DFT results

HSE06 (partly with r²SCAN force constants) + T-matrix and Boltzmann transport predicts that substitutional Sb on the C site in 4H-silicon carbide (4H polytype, hexagonal (h) C site, neutral, 1 unpaired electron, averaged over directions) (remark: the same calculation in r2SCAN missed its lab check; leaves out scattering by the defect's spin or reorientation; rough, as it's largely extrapolated to long waves; from a small supercell, whose images affect the defect strongly) has a lattice thermal conductivity at 300 K for a defect concentration of 1 × 10²¹ cm⁻³ of 48.0 W/(m·K).